Calculated properties

| Formula | Symmetry | Method | Remark | Magnetic moment per atom [μ_B/atom] |
|---|---|---|---|---|
| Bi9O8Te3 | C2/m | DFT-r2SCAN | - | 0.00 |
| MgBe2P2 | P-3m1 | LAK | - | 0.00 |
| VMo3Ni2B4 | Amm2 | DFT-r2SCAN | - | 0.00 |
| Cr3Os | Pm-3n | DFT-PBE | - | 0.00 |
| CsLi3Se4Zn2 | I-4m2 | DFT-r2SCAN | - | 0.00 |
| Mn3Rh3Ir2 | Cmmm | DFT-r2SCAN | - | 0.33 |
| O2Tb2Te | I4/mmm | DFT-PBE | 4f moments left out | 0.00 |
| Fe2OI2 | I4/mmm | DFT-r2SCAN | - | 0.00 |